compound	space group	method	remark	formation energy from the elements [eV per atom]
NbRhIr2	P4/mmm	GGA-PBEsol	-	-0.60
Rb5H4Cl	Immm, No. 71	r²SCAN	-	-0.64
BaAg5	F-43m, No. 216	MS2	doubtful: it includes the strain energy of another functional's geometry	-0.06
MoWN2	P-6m2	r2SCAN+SOC	-	0.02